First-principles data

[LDA] HFeSe2 (Pnnm, No. 58): mean atomic volume = 13.3 Å³ per atom
[PET-OMat-S (machine-learned potential)] ZrNbCu2 (Amm2): mean atomic volume = 16.3 Å³ per atom